Compound	Case	Method	Remark	Result
gaseous AsOCl⁻	doublet, anion of: chlorooxoarsenic	ωB97X-D3(BJ)	-	Hirshfeld charge on the As atom -0.07 e; Hirshfeld charge on the O atom -0.51 e; Hirshfeld charge on the Cl atom -0.42 e; Hirshfeld spin population on the As atom 0.70; Hirshfeld spin population on the O atom 0.26; Hirshfeld spin population on the Cl atom 0.05
adlayer of atomic Si on Mo/Si-terminated tetragonal MoSi2(110)	1.25 nm² surface supercell	optB88-vdW//rev-vdW-DF2	not checked against measurements; lies above a mixture of thinner and denser layers in rev-vdW-DF2	mean formation energy per adsorbate (5.6 per nm², against SiH4(g) and H2(g)) -0.29 eV; mean formation energy per adsorbate (8.0 per nm², against SiH4(g) and H2(g)) -0.26 eV